Computed values

Ag₃Mg₃Zn₂ (space group Immm), (100) facet, 8.3 Å film by PBEsol (remark: doubtful) => density of states within about 0.2 eV of the Fermi level 0.273 states/eV per atom
BaBi₂O₄ (space group R3̄m), 2D sheet, 1 layer by r²SCAN+D3(BJ) => formation energy -1.73 eV/atom
Na₂Ni₂S₄Ti (space group C2/m), (010) facet, 5.2 Å film by PBEsol => work function 4.15 eV
Co₄FeTa (space group F4̄3m), V(Ta)⁰, 24-atom cell, from the pure elements by HSE06 (remark: doubtful: it includes the strain energy of another functional's geometry) => formation energy 2.39 eV